First-principles data

Task: estimate the PET-OMAD-S+D3(BJ) (machine-learned potential) result for NaGaTe2 (space group I4/mcm) (on the lattice of NaInTe2).
Answer: isotropic shear modulus μ (Hill approximation) 9.95 GPa, Young's modulus (Voigt–Reuss–Hill average) 25.52 GPa, elastic tensor component C11 27.40 GPa, elastic tensor component C12 20.65 GPa, elastic tensor component C13 5.50 GPa and elastic tensor component C33 60.20 GPa

Task: estimate the optB88-vdW result for tetragonal ordered Hf0.5Zr0.5N (space group P4/nmm, No. 129) (+2% (001) biaxial strain).
Answer: density of states within about 0.2 eV of the Fermi energy 0.323 states/eV per atom

Task: estimate the GGA-PBE result for tetragonal hafnium cobalt nickel silicide (HfCoNiSi2) (space group I-4m2, No. 119) (ε_[001] = -1.5%, uniaxial).
Answer: a-axis lattice constant 3.756 Å, cell length c 9.551 Å, density ρ 8.683 g/cm^3, mean nearest-neighbour distance 2.379 Å, shortest Co–neighbor distance in the first coordination shell 2.250 Å and longest Co bond length in the first coordination shell 2.250 Å

Task: estimate the r²SCAN result for cubic perovskite potassium germanium triiodide.
Answer: directional harmonic mean hole mass ⟨1/m_h*⟩⁻¹ 0.038 m0